Simulation summary

ferroelectric SBT, B substitutional on Ta (BTa); DFT (r2SCAN); number of unpaired electrons in the +3 charge state 1; number of unpaired electrons in the +2 charge state 0.0; number of unpaired electrons in the +1 charge state 1; number of unpaired electrons in the 0 charge state 0.0; number of unpaired electrons in the -2 charge state 0.0
alpha-stannous oxide, Y–Y complex (YSn–YSn), charge +2, atom: Y with 5 O at 2.19 to 2.29 Å, part of the defect; HSE06 ΔSCF on r²SCAN geometries (remark: such values missed their lab check, which had only other elements); Y 3d core-level binding energy shift relative to substitutional Y on the Sn site in charge state +1 -0.02 eV
Ta<sub>2</sub>O<sub>5</sub> (amorphous, 4.7 surface OH per nm²), surface O atom (bonded to H and Ta, and to Ti of the adsorbate; 2.1 Å below the adsorbate-free surface's top heavy atom) beside the adsorbed product of the step O-H* + O-Ti(NMe2)3* → (O)2Ti(NMe2)2* + HNMe2 (earlier: Ti(NMe2)4 binds at O-H and loses NMe2 as HNMe2), surface coverage 0.79 nm⁻²; HSE06 ΔSCF on r²SCAN+rVV10 geometries (remark: its lab check passed, but had no case like this; one small patch, and a learned potential made the glass; the surface is metastable, as it has a lower form; the product may have lower forms); O 1s BE (vs. E<sub>vac</sub> of the adsorbate-free surface, one-point calibration to experiment) 536.41 eV; O 1s binding energy shift relative to the substrate peak 1.10 eV
amorphous phase of In-Ga-Zn-O with 5:1:6 cation stoichiometry, O atom (neighbours Zn at 1.91 Å (which has 4 O), In at 2.06 Å (5 O), In at 2.16 Å (6 O)), quenched structure 7, no defects, broadening of 1 eV, energy axis shifted so the ZnO peak matches experiment; r²SCAN with a full core hole (remark: not checked against measurements; a learned potential made the glass); O K-edge absorption cross section at the 1st of 2 peaks 1.11 Mb; O K-edge XAS intensity at the top of peak 2 of 2 (as a cross section) 0.70 Mb
luzonite-type Ga<sub>0.75</sub>Al<sub>0.25</sub>As, H substitutional on As (HAs), ordered phase of the alloy, optimal growth conditions for incorporation, chemical potentials of -0.71 eV (H) and -0.9 eV (As) relative to their elemental references; r²SCAN with HSE06 band edges (remark: an unsure finite-size correction; not checked against measurements); formation energy E<sub>f</sub> of the defect with charge -3 for a Fermi level at the top of the valence band 7.80 eV; formation energy E<sub>f</sub> of the defect with charge -4 for a Fermi level at the top of the valence band 9.71 eV
Cr_Ga at the 180° (21-30) domain wall in wurtzite GaN, IDB* wall with one kink per 2.5 unit cells, moving by kink propagation, q = 0, wall area per defect 87 Å²; r²SCAN+rVV10 (remark: not checked against measurements); E<sub>b</sub> to the domain wall (positive if attractive) 0.285 eV; defect energy offset between the two domains, magnitude 0.002 eV
hydroxylated monoclinic HfO2(-111), with 2.3 terminal OH and 2.3 bridging OH per nm², surface Hf atom (bonded to 6 O, and to C and Zn of the adsorbate; 1.6 Å below the adsorbate-free surface's top heavy atom) beside intact adsorbed ZnMe2, coverage 0.76 per nm²; HSE06 ΔSCF on r²SCAN+rVV10 geometries (remark: its lab check passed, but had no case like this; less sure for a transition metal in a compound); Hf 4f7/2 binding energy shift relative to the substrate peak 0.20 eV
Si(110) surface with all other sites capped by H, band of the symmetric stretch of H bonded to B and Ge (one mode per cell) at the reacting site after the step B2H6(g) → BH3* + BH3(g) (at two bonded surface atoms (bare Ge and bare Ge)), in-plane cell area of 1.3 nm²; DFT (PBEsol) (remark: the product may have lower forms); vibrational frequency in the harmonic approximation 1695 1/cm
cubic zinc(II) selenide, In–vacancy complex (InZn–VSe), most stable configuration of each charge state; hybrid DFT (HSE06) (remark: it may have changed its form; not checked against measurements); charge transition level ε(+1/-1) relative to the VBM at -2% biaxial strain in the (001) plane, most favorable defect orientation 1.889 eV; defect level E(+1/-1) − E<sub>v</sub> in the most stable orientation, uniaxially stressed along [110] to -1% strain 2.025 eV
aqueous-phase water attack that cleaves the Si-O bond of a low-k carbon-doped oxide model (the Si(CH<sub>3</sub>)<sub>2</sub>(OH)-OH cluster), extra explicit H2O: 3, medium: pure water, mechanism: associative; r²SCAN-D4/SMD//B3LYP-D4 (remark: this method missed its lab check; in ωB97M-V/SMD it lies below a neighboring minimum, so is no barrier from that side); TS2 free energy referenced to the free reactants (H-transfer step, T = 25 °C) 111.3 kJ/mol; ΔG(separated reactants → H-transfer TS3) at 25 °C 114.8 kJ/mol
α-cristobalite SiO2(101) with 4.9 single silanols per nm², reaction O-Ni(acac)* + H2S → O-Ni(SH)* + Hacac (co-reactant's ligand exchange; following O-H* + Ni(acac)2 → O-Ni(acac)* + Hacac; the grafted Ni is bonded to one O and one OH of the surface), 1.63 nm² cell; rev-vdW-DF2//r²SCAN+rVV10 (remark: not checked against measurements); ΔE<sub>ads</sub> before reaction (negative if bound) -0.45 eV; reaction energy from separated reactants to separated products 0.51 eV; E<sub>rxn</sub> at the most stable site found (separated products vs. separated reactants) 0.44 eV; energy of reaction from isolated reactants to adsorbed products, before any product desorbs -0.29 eV; energy of desorption of the gaseous product 0.80 eV
interstitial O near the interface of amorphous HfO2 on amorphous InGa3Zn2O8, 6.3 Å into the amorphous InGa3Zn2O8 from interface 1, bonded to 1 Ga + 1 O at charge +1, bonded to 1 Ga + 1 In + 2 Zn at charge -2; hybrid DFT (HSE06) (remark: one site in one model; the defect moves or rebonds away from this site; its depth differs with its charge; this method missed its lab check); isotropic O-17 hyperfine coupling constant of the atom with the largest spin density, charge state -1 -71.6 MHz